Calculated properties

compound; system; functional; remark; ¹⁷O quadrupolar coupling constant C_Q [MHz]
melt-quenched amorphous InGaZnO4 (quench rate 3 K/ps); "O atom (bonded to 1 Ga and 3 Zn; 3.31 Å from the defect) at an O vacancy holding one H (charge -1; as H on metal; the missing O was bonded to 2 Ga and 1 Zn; nearest metals Zn at 1.4 Å, Ga at 1.4 Å, Ga at 2.0 Å, Zn at 3.4 Å and Zn at 3.7 Å)"; HSE06 on r2SCAN geometries; "such values missed their lab check; a learned potential made the glass; it may ionize in a larger cell; metals trap two of the electrons, and in HSE06 such forms are almost never as stable as charge +1"; -2.86